{"formula": "Ag1 Ca1 La1 Mg1", "sg": "P4mm", "xc": "r2SCAN", "resistivity times mean free path along worst axis [×10⁻¹⁶ Ω m²]": 40.2, "spin polarisation of current [%]": -19}
{"formula": "Ag3 Hf2 Ni1", "sg": "P4mm", "xc": "r2SCAN", "states at the Fermi level per eV per atom of its element (Hf 5d)": 0.43, "states at the Fermi level per eV per atom of its element (Ni 3d)": 0.18, "states at the Fermi level per eV per atom of its element (Ag 4d)": 0.024}
{"formula": "SrCa2VCl8", "sg": "P2/m", "xc": "HSE06", "calculated band gap [eV]": 4.3}
{"formula": "Na2HoMoO4(PO4)", "sg": "Ibca", "xc": "r2SCAN", "mean Bader charge (Na) [e]": 0.91, "mean Bader charge (Ho) [e]": 2.28, "mean Bader charge (Mo) [e]": 2.71, "mean Bader charge (P) [e]": 3.88, "mean Bader charge (O) [e]": -1.34}
{"formula": "Na4LiPa3Se8", "sg": "R-3m", "xc": "r2SCAN+rVV10", "resistivity times mean free path along worst axis [×10⁻¹⁶ Ω m²]": 210, "spin polarisation of current [%]": 100}
{"formula": "B4 Rh6 Sr1", "sg": "P6/mmm", "xc": "r2SCAN", "volume [Å³/atom]": 14}
{"formula": "Li1 O2 Tl3", "sg": "C2/m", "xc": "r2SCAN+rVV10 shifted to the HSE06 gap", "refractive index at long wavelengths": 2.98, "electronic permittivity": 8.86, "refractive index at 589 nm": 3.68, "birefringence at long wavelengths": 0.409, "birefringence at 589 nm": 1.071, "onset of direct absorption at 1 per μm [eV]": 1.39}
{"formula": "Bi1 S5 Sb1 Sr2", "sg": "Cmc21", "xc": "r2SCAN+rVV10", "electron mass (along b) [m_e]": 0.21, "electron mass (along a) [m_e]": 0.59, "electron mass (along c) [m_e]": 0.74}